First-principles data

Compound & Symmetry & Case & Method & Remark & Result \\
\hline
CuIrSc (121) & No. 74 & - & r2SCAN & - & work function 4.12 eV \\
Mg2Ga2Se2S3 & P-3m1 & - & HSE06+D3 & - & volume 20.5 Å³/atom \\
CuNi₄U (111) & No. 216 & - & RPBE & - & adsorption energy of H by RPBE -0.59 eV; adsorption energy of CH3 by RPBE 0.43 eV; adsorption energy of H less that of CH3 by RPBE -1.02 eV \\
Pd₁₃Rh₂ & No. 2 & - & PBEsol & the magnetic order is undecided & net moment 0.10 μB/atom \\
Sc₂Te & No. 62 & - & r²SCAN+rVV10 & - & elongation of the equilibrium shape 1.02; flatness of the equilibrium shape 1.17; share of the equilibrium shape on its main form of face 17 %; mean surface energy of the equilibrium shape 1.16 J/m²; formation energy of a 5 nm particle -0.737 eV per atom; sphericity of the equilibrium shape 0.96 \\
SnTe₇S₈O₃₂ & No. 1 & - & HSE06 & - & calculated band gap 3.77 eV \\
V₃LaO₉ & No. 20 & - & HSEsol & - & energy of formation -2.74 eV/atom \\
MgSb₂ & No. 71 & - & r²SCAN+rVV10 & - & net moment 0.00 μB/atom \\
Cu8Zn3 & C2/m & (113) surface & r²SCAN+rVV10 & - & surface energy 1.67 J/m2 \\
Nb₂Ti₃C₅ & No. 12 & - & r2SCAN & - & energy of formation -0.88 eV/atom \\
Pd₄Y₃ (101̄0) & No. 148 & - & r2SCAN & - & work function 3.25 eV \\
antiperovskite PbSr₃O & - & - & r2SCAN & - & density 5.85 g/cm³; energy above competing phases -46 meV/atom; cohesive energy 3.87 eV/atom \\
Sn₄ZnCa₂₃O₃₂ & No. 65 & - & PBEsol & - & volume 14.0 Å³/atom \\
V₂Bi₄O₁₁ & No. 14 & Cr dopant on a Bi site (Cr_Bi) & the study of a defect (r²SCAN, against HSE06's band edges) & - & defect's formation energy in mid-gap, under the growth that favours it 1.38 eV \\
Pd₆CrTe₂ (001) & No. 107 & - & RPBE & - & adsorption energy of H by RPBE 0.46 eV \\
Zr₃Ba₂S₈ & No. 12 & start: r²SCAN & G₀W₀@r²SCAN & - & least direct gap by G0W0 from r2SCAN 2.95 eV; excess of the least direct gap over the band gap by G0W0 from r2SCAN 0.23 eV \\